First-principles data

* AgMnInTe3 (Cm, No. 8), at 300 K: r2SCAN+rVV10 frequency below which heat is carried in 100 nm grains (50%) 32 cm-1, frequency below which heat is carried in 100 nm grains (90%) 76 cm-1
* strontium aluminate (Ama2, No. 40), electrons as charge carriers: HSE06+SOC Seebeck coefficient at 600 K (doping 1e+18 per cm³) -480 μV/K, Seebeck coefficient at 600 K (doping 1e+19 per cm³) -285 μV/K, Seebeck coefficient at 600 K (doping 1e+20 per cm³) -114 μV/K
* Zr6PtSb2 (P-62m): PBEsol+SOC phonon-limited resistivity at 300 K 45.0 μΩ cm
* In7Te10 (R32, No. 155), at 300 K: r2SCAN+rVV10 lattice thermal conductivity (a) 0.49 W/(m K), lattice thermal conductivity (b) 0.49 W/(m K), lattice thermal conductivity (c) 0.74 W/(m K)